Calculations on the band of the rock of CH3 bonded to N (mixed with the rock of CH3 bonded to C; rock of CH2 bonded to C and N; the higher in wavenumber of 2 such; 3 modes per cell) at the reacting site after the step Hf(NEtMe)4 → Hf(NEtMe)3* + NEtMe* on clean p(2×2)-reconstructed Si(100) surface with asymmetric dimers (computational cell 1.2 nm² in area) with r2SCAN+rVV10 (remark: not checked against measurements; this method's intensities are noisy on Si and Ge, and weak ones by twofold or more; the product may have lower forms) yield an IR intensity per cell from the dynamic dipole normal to the surface of 5.7 km/mol.

Calculations on the band of the C-H stretch of CH3 bonded to N (the 2nd highest in wavenumber of 3 such; one mode per cell) at the reacting site after the step Hf(NEtMe)4 → Hf(NEtMe)3* + NEtMe* on bare (0001)-oriented β-Si$_{3}$N$_{4}$ surface (computational cell 1.5 nm² in area) with PBEsol (remark: not checked against measurements; the product may have lower forms; rough, from few k-points) yield an infrared intensity per cell, sum of the two in-plane polarizations of 85 km/mol.

Calculations on the band of the Si-O stretch of OH bonded to Si (mixed with the motion of the slab's own bonds; the lower in wavenumber of 2 such; one mode per cell) at the reacting site after the step O-H* + SiMe2(NMe2)2 → O-SiMe2(NMe2)* + HNMe2 on OH-terminated α-cristobalite SiO$_{2}$(101) with 4.9 single Si-OH groups per nm² (computational cell 1.6 nm² in area) with PBEsol (remark: not checked against measurements; the product may have lower forms) yield an IR intensity per cell from the dynamic dipole normal to the surface of 32 km/mol.